Calculated properties

crystal; space group; system; method; remark; result; measured
CrSrO4; Pnma, No. 62; -; r²SCANh; -; theoretical E_gap 3.7 eV; CrSrO4 (P21/c): band gap = 2.44 eV
BaAs2O6; C2/c, No. 15; +0.75% uniaxial strain along [001]; GGA-PBEsol; -; theoretical E_gap 2.9 eV; -
HfTa; Pm-3m; -; HSEsol; -; average volume per atom 19 Å3/atom; -
PoBiBr; P3m1, No. 156; -; r²SCAN+D3(BJ); -; "harmonic average of the effective mass of holes over crystal directions 0.819 m0; median energy of optical transitions 3.338 eV"; -
C10H10F4N2Pt; C2/m, No. 12; -; HSE06+D3(BJ); -; theoretical smallest direct gap 1.687 eV; -
Pt2USi2; P4/nmm, No. 129; -; r²SCAN; -; net magnetization 0.5 μ_B/atom; -
Zr2VReGe2; P-4m2; -; DFT-LDA; -; average volume per atom 16 Å3/atom; -
SnCd5Ca5Li; Imm2, No. 44; -; HSE; -; average volume per atom 27 Å3/atom; -
Ca2AlNbO6; Fm-3m; -; revTPSS; -; enthalpy of formation -2.9 eV per atom; -
Ag8Fe; I4/mmm, No. 139; -; DFT-LDA; -; net magnetization 0.3 μ_B/atom; -
Al2Cu2Pd2TiZr; P-4m2, No. 115; -; DFT-LDA; -; theoretical E_gap 0.0 eV; -
Cr2NiScO6; R3, No. 146; -; BLYP; not the ground state; "electronic density of states near the Fermi level (within about 0.2 eV) 0.849 states/eV per atom; electron spin polarization in an energy window around EF -5.42 %; highest spin moment of any atom 2.196 μB"; -
GeF4; C2/c; -; DD-RSH-CAM; -; theoretical E_gap 13.7 eV; -
Cu3AgPd2; Fddd, No. 70; -; HSE; -; theoretical E_gap 0.0 eV; -
HgCdTl4S4; P2/m, No. 10; -; WC; -; effective mass of electrons 0.30 m0; -
Zr3Si5C8; P3m1, No. 156; -; HSE; doubtful: it includes the strain energy of another functional's geometry; enthalpy of formation -0.1 eV per atom; -
Zn2Hg3Mg2Se7; R3m, No. 160; -; r²SCAN; -; theoretical E_gap 0.4 eV; -
LuYSrF8; C2, No. 5; -; GGA-PBEsol; -; average volume per atom 13 Å3/atom; -
Ti2WZr2C5; R3m, No. 160; +1% uniaxial strain along [0001]; r²SCAN; -; "electronic density of states near the Fermi level (within about 0.2 eV) 0.211 states/eV per atom; strain energy per atom 1.534 meV atom⁻¹; uniaxial stress (+ tensile, − compressive) 4.407 GPa"; -
C3H9ClPb; P21/m, No. 11; at 4 GPa; HSE06+D3; -; average volume per atom 9 Å3/atom; -
Rb4PtAs2; R-3m; at 6 GPa; PET-OMat-S (machine-learned potential); -; average volume per atom 32 Å3/atom; -
Ni8LaCaSr2; R3m, No. 160; at 8 GPa; r²SCAN; -; average volume per atom 15 Å3/atom; -
CsGeH; P21/m, No. 11; -; GGA-PBEsol; doubtful; "average electronic part of the relative permittivity 8.498; directionally averaged long-wavelength refractive index 2.915"; -
ordered GaTe0.5Se0.5; P63mc, No. 186; -0.8% biaxial strain in the (0001) plane; r²SCAN+D3(BJ); doubtful; cell length c 16.57 Å; -